First-principles data

With r²SCAN with HSE06 band edges, we obtain for the H interstitial in α-phosphorus(V) nitride (C2/c) a transition level above valence band (+1/-1) of 2.52 eV and a transition level below conduction band (+1/-1) of 2.54 eV.

With r²SCAN+rVV10, we obtain for the (1-11) Au2SnF8 surface (P-1) (top layer F, then F and AuF) a surface energy of 0.56 J/m2.

Calculations on the (101) MgMnRh4Ga2 surface (P4/mmm) (top layer a half layer of Rh, then MgMn and, on the other side, top layer a half layer of Rh, then 2 Ga) with DFT (r2SCAN) yield a mean surface energy of 2.25 J/m² and a mean tensile surface stress averaged over directions of 1.7 N/m.

With DFT (r2SCAN), we obtain for the (001) surface of EuCu (Pnma) (ending in Eu over Cu) a work function of 2.71 eV.

With r²SCAN with HSE06 band edges, we obtain for a vacancy on the O sublattice in calcium dioxide (C2/c) a zero phonon line (electron capture at charge -1) of 2.67 eV, a relaxation energy (electron capture at charge -1) of 1.56 eV, a mean phonon energy (electron capture at charge -1) of 57 meV, a lower bound on the Huang Rhys factor (electron capture at charge -1) of 27.5, a classical barrier to nonradiative capture (electron capture at charge -1) of 0.20 eV and an emission peak if radiative (electron capture at charge -1) of 1.11 eV.

Calculations on the (10-12) SmCuSn surface (P6_3mc) (top layer Cu, then Sn and 2 Sm and, on the other side, top layer Sn, then Cu and 2 Sm) with DFT (r2SCAN) yield a mean surface energy of 1.14 J/m² and a mean tensile surface stress averaged over directions of 0.9 N/m.

Calculations on Mg on Na's site in Na2PdO2 (Immm) with DD-RSH-CAM (remark: further charges may be stable) yield a transition level above valence band (+1/0) of 3.27 eV and a transition level below conduction band (+1/0) of 1.59 eV.

Calculations on a Si dopant on an Al site in TiFeRhAl (F-43m) with r²SCAN with HSE06 band edges yield a transition level above valence band (+1/0) of 1.29 eV and a transition level below conduction band (+1/0) of 0.00 eV.

Calculations on interstitial Ag in AgTaO3 (R-3c) (in equilibrium with the phases into which the crystal would decompose) with r²SCAN with HSE06 band edges (remark: further charges may be stable) yield a formation energy with Fermi level in mid gap of 3.34 eV.

With hybrid DFT (HSE06), we obtain for a vacancy on the Mg sublattice in double perovskite barium magnesium tungstate (Fm-3m) (remark: further charges may be stable) a transition level above valence band (+3/-2) of 1.08 eV and a transition level below conduction band (+3/-2) of 3.24 eV.

With r²SCAN with HSE06 band edges, we obtain for the N self-interstitial in β-strontium carbodiimide (R-3m) (under the most favorable growth conditions for the defect) a formation energy with Fermi level in mid gap of 4.55 eV.

With r²SCAN+rVV10, we obtain for the (010) SrCaMgSbP surface (Cmc2_1) (top layer Sr, then P) a calculated gap at face of 1.00 eV.